r²SCAN gives C_i near the SiO2/4H-SiC interface, polar (0001) and (000-1) faces (4.5 Å into the amorphous SiO2 from interface 2, the C face, (000-1), of 4H-SiC against SiO2, bonded to 1 O + 1 Si at charge +2, bonded to 1 O + 2 Si at charge -2, Fermi level at the VBM of 4H-SiC, against graphite) (remark: one site in one model; includes a wider rearrangement of the stack; probably a metastable form; not converged with the cell's size; not checked against measurements) a formation energy for a defect charge of +2 of 4.69 eV.
PBEsol gives off-center Cl on Mo's site in Al8Mo3 (space group C2/m) (the 2a Mo site, cell with β = 101°) (remark: not checked against measurements) a ΔE_f relative to the most stable Cl site (Al-rich limit set by E_f = 0 for a native defect) of 0.32 eV, a ΔE_f relative to the most stable Cl site (Mo-rich limit set by E_f = 0 for a native defect) of 1.36 eV and an E_f − E_f,min for Cl sites at mid-range chemical potentials of 0.32 eV.
r²SCAN predicts that an In atom (bonded to 6 O; 3.81 Å from the defect) at an O vacancy holding one H (charge +1; as H on metal; the missing O was bonded to 2 In, 1 Ga and 1 Zn; nearest metals Zn at 2.0 Å, In at 2.1 Å, Ga at 2.3 Å, In at 2.5 Å and Zn at 3.2 Å) in amorphous In-Ga-Zn-O (In:Ga:Zn = 3:1:2) (remark: such values missed their lab check, which had only other elements; a learned potential made the glass) has a ¹¹⁵In quadrupolar coupling constant C_Q of -136 MHz and an EFG asymmetry parameter η of 0.73.
HSE06 on r2SCAN geometries (VASP) predicts that Ge substituting for Sb at an intrinsic stacking fault (ISF) on (111) in indium antimonide (space group #216) (charge state -1) (remark: not checked against measurements; uncertain by about 0.005 eV from the potential step across the fault) has a dopant segregation energy at the site closest to the fault plane, taken from the side of the polar fault with the lower dopant energy, negative values meaning segregation is favored of 0.033 eV and a minimum segregation energy over sites near the planar fault, for the side of the polar fault on which the defect has the lower energy, negative if bound to the fault of 0.009 eV.
r²SCAN predicts that antipolar orthorhombic (Pbca) HfO2 with Zr on 50% of the cation sites (stress-free, one quasi-random Hf16Zr16O64 cell) (remark: not checked against measurements) has an E − E_Pca2_1 of -13.0 meV per formula unit.
harmonic transition-state theory on rev-vdW-DF2 predicts that the reaction SiH3I* → SiH2I* + H* on Si-terminated NbSi2(10-12) (remark: this method missed its lab check on barriers; a bond is so stretched that an adsorbate may be little more than its pieces; it probably has a faster way to split; the saddle is mainly another motion than the bond's breaking) has a log10 k_b (s⁻¹ per site, unit coverages) at 300 °C of 0.3.
transition-state theory on rev-vdW-DF2//r2SCAN+rVV10 predicts that the reaction [C6H6N]* + Ru(tmm)(CO)3 → [C6H6N]Ru(tmm)(CO)2* + CO (Ru(tmm)(CO)3 = tricarbonyl(trimethylenemethane)ruthenium) at a full inhibitor layer of aniline (bound by aniline → C6H6N* + ½ H2; 4.5 per nm²) on bare TiN(100) slab (1.78 nm² slab cell, gas phase at 10 Pa) (remark: not checked against measurements; from a constrained structure, not a true saddle; its electronic state is in doubt; the final products' energy is unknown; with estimated vibrations) has a log10 of the site-normalised net rate (s⁻¹) at 150 °C, parallel reactions not considered of -68.8, a log10 of the site-normalised net rate (s⁻¹) at 250 °C, parallel reactions not considered of -56.1 and a log10 of the site-normalised net rate (s⁻¹) at 350 °C, parallel reactions not considered of -47.4.
r2SCAN+rVV10 gives a zero-bias MIM junction of FE Hf0.5Zr0.5O2(001) (Pca2_1) with Mo(110) on both sides (8 cation planes thick, ordered alloy, bcc Mo strained to fit the film, abrupt single-domain model, polarization counted from cubic fluorite, with 1/2 O added for each outermost cation at its top interface, polarized toward the top interface, at the interface that the polarization points toward) (remark: not checked against measurements) an areal density of contacts between oxygen in the film and molybdenum in the electrode of 20.2 per nm², a shortest O(film)–Mo(electrode) distance of 2.09 Å, an average length of interfacial contacts between O atoms of the film and Mo atoms of the electrode of 2.20 Å, an areal density of contacts between hafnium in the film and molybdenum in the electrode of 12.6 per nm², a shortest Hf(film)–Mo(electrode) distance of 2.92 Å and an average length of interfacial contacts between Hf atoms of the film and Mo atoms of the electrode of 3.33 Å.
HSE06 ΔSCF on r2SCAN geometries predicts that an In atom (neighbours O at 2.06, 2.13, 2.28, 2.32 and 2.48 Å; H at 1.80 Å; nearest metal Ga at 3.01 Å; 1.8 Å from the defect) at interstitial H (charge -1; as H on metal; nearest metals In at 1.8 Å, Zn at 2.7 Å, Zn at 2.7 Å, Ga at 2.9 Å and Ga at 3.3 Å) in reduced-density amorphous InGaZnO4 (ρ = 5.24 g cm⁻³) (remark: not checked against measurements; a learned potential made the glass; usually not the lowest form at this charge; without the cell's charged background, about 0.2 eV higher per unit of positive charge) has an In 3d core-level shift (CLS) from the mean In binding energy in the pristine film of -0.46 eV.
rev-vdW-DF2 predicts that NH3(ads) → NH2(ads) + H(ads) on Ru(0001) at an O precoverage of 7.9 nm⁻² (slab area 1.02 × 10⁻¹⁴ cm² per cell) has a r(N···H) of the scissile bond in the transition structure of 1.66 Å, a magnitude of the imaginary frequency at the transition state in the rigid-slab approximation of 932 1/cm, a net adsorbate charge at the transition state from Bader analysis of -0.20 e and a zero-point energy correction to the forward activation energy of -0.28 eV.
r²SCAN gives wurtzite ZnO doped with 8.33% Be on the cation sites ((0001) film, -1% epitaxial strain, one Zn44Be4O48 SQS supercell, single-domain state) (remark: not checked against measurements) a piezoelectric stress coefficient e33 of 1.09 C m⁻², a piezoelectric stress coefficient e31 of -0.70 C m⁻², a piezoelectric stress coefficient e15 of -0.52 C m⁻² and an e31,eff of a substrate-clamped thin film of -1.21 C m⁻².
HSE06-D3(BJ)//r2SCAN+rVV10 predicts that the reaction AsH3(g) → AsH2* + H* (dissociative adsorption; AsH2 goes to the Si atom and H to the Ge atom) at the two atoms of one dimer (bare Ge and bare Si) on clean (001) surface of germanium with 2×1 periodicity (slab model with a 2.56 nm² lateral cell) (remark: r2SCAN+rVV10 missed its lab check on barriers) has a surface reaction barrier from the adsorbed reactant, E_act of 0.73 eV, a ΔE‡ measured from the infinitely separated reactants of -0.37 eV and a reverse reaction barrier of 1.71 eV.